DFT results

## La2MoN2O2 (space group P-6m2), at 5 GPa
PBEsol results
net magnetization: 0.14 μB per atom

## La2TiBiO6 (space group P4/mmm, No. 123)
AM05+U results
net magnetization: 0.07 μB per atom